compound, symmetry, system, method, remark, result
SrCuInSe₃, "Cmcm, orthorhombic", -, HSE06, -, calculated VBM–CBM gap 0.94 eV
Ru2RhCoAl4, R3m, "(11-20) surface, 6.2 Å film", HSE06, -, work function φ 4.70 eV
In4P2AsSb, P3m1, "(11-20) surface, 8.6 Å film", HSE06, -, calculated VBM–CBM gap 1.69 eV
HCuTlSeO₅, "P2₁/m, monoclinic", "lead replacing thallium, 1 in 4", rVV10, not the ground state, unit-cell parameter a 4.565 angstrom; b-axis lattice constant 6.076 angstrom; unit-cell edge length c 8.959 angstrom; average nearest-neighbor distance at the 8-coordinate dopant site 2.720 angstrom; volumetric strain based on volume per atom -0.558 %
ordered MoVS₂.₅Se₁.₅, "Pm, monoclinic", -, r2SCAN+D3(BJ), -, unit-cell parameter a 5.585 angstrom; b-axis lattice constant 3.218 angstrom; unit-cell edge length c 12.26 angstrom
Y6PbGe3Si4, P1, -, PET-OMAD-S (machine-learned potential), -, Debye temperature from elastic constants 306.6 K
Sr₂NiCuSb₂, "P6̄m2, hexagonal", "cobalt replacing nickel, 1 in 4", vdW-DF2, doubtful: it includes the strain energy of another functional's geometry, energy of substitution 0.53 eV
HfSn2GeO8, P-4m2, "neutral O vacancy (next to 1 Ge and 2 Sn), 24-atom cell, from the pure elements", PBEsol, -, formation enthalpy 3.99 eV